Computed values

crystal, system, method, remark, result
"vacancy-compensated Al-doped ZrO2 (monoclinic, P21/c) with 6.25% Al on cation sites and 1.56% vacancies on O sites", "stress-free, one quasi-random Zr30Al2O63 cell", r²SCAN+rVV10, not checked against measurements, Hill-averaged bulk modulus 190 GPa; shear modulus (Voigt–Reuss–Hill average) 85 GPa
gas-phase dissociative electron attachment e⁻ + Sn(OH)(OiPr) → Sn(OiPr)⁻ + OH, -, CCSD(T)//ωB97X-D3(BJ), not checked against measurements, thermodynamic energy threshold E_thr at 0 K 3.16 eV